Computed values

| Crystal | Symmetry | Functional | Result |
|---|---|---|---|
| Y2CuTiS5 | Cmc21, No. 36 | r²SCAN | electron effective mass 5.80 m_e |
| MgRh3B | P63/mmc | r²SCAN | volume 13.2 Å³/atom |